First-principles data

Hg3ZnS2Te2 (P3m1) (+1.2% biaxial strain in the (0001) plane) was studied in SevenNet-l3i5+D3(BJ) (machine-learned potential), where its volume equals 29.0 Å³ per atom. Hg2MgSTe2 (Cm, No. 8) was studied in DFT-HSE06, where its volume equals 31.2 Å³ per atom. CuPtBa2Sb2 (P-6m2, No. 187) ((0001) plane strained biaxially by +1.5%) was studied in DFT-PBEsol, where its volume equals 29.2 Å³ per atom. Within DFT-r2SCAN, ordered TiW0.5Mo0.5C2 (C2/m, No. 12) is found to have a volume of 10.2 Å³ per atom.